compound, symmetry, case, functional, remark, result, measured
N3VZr2, I4/mmm, -, DFT (PBEsol), -, theoretical band-gap energy 0.0 eV, -
H6Na2Pt, Fm-3m, under biaxial strain of +1% in the (001) plane, HSE06@PBE, -, theoretical band-gap energy 4.4 eV, -
AlC3Nb4 MAX phase, -, -, DFT (PBE), -, D(E) averaged from about 0.4 eV below to about 0.4 eV above E_F 0.297 states/eV per atom, -
NiSi2, Fm-3m, +1% uniaxial strain along [111], DFT (PBE), -, D(E) averaged from about 0.2 eV below to about 0.2 eV above E_F 0.306 states/eV per atom; avg. Fermi velocity v_F 6.796 10⁵ m/s; ΔE vs. the undeformed cell 0.780 meV/atom; σ_uniaxial (tensile > 0) 1.917 GPa, -
C11b niobium disilicide, I4/mmm, -, vdW-DF-cx, doubtful: it includes the strain energy of another functional's geometry, heat of formation -0.5 eV atom⁻¹, NbSi2 (P6222): formation enthalpy = -32.1 kcal/mol (298 K)
SrCd3O4, Pm-3m, on the lattice of SrEu3O4, DFT (PBE), doubtful, D(E) averaged from about 0.2 eV below to about 0.2 eV above E_F 0.044 states/eV per atom, -
SSe7W4, Cm, -, PBE+D3(BJ), -, theoretical band-gap energy 0.8 eV, -
δ-tungsten mononitride, -, -1.6% strain applied along the [1-100] axis, DFT-LDA, -, lowest ω_opt(Γ) (< 0 if imaginary) 494.4 cm-1, -